Experimentally, ZnO0.5S0.5 (alloy) has a band gap of 2.6 eV (films by pulsed laser deposition and ALD). Calculations on a Zn2OS(1 1 0) slab (I-42d, tetragonal) (3.5 Å thick film) with WC yield a calculated band gap of 3.00 eV.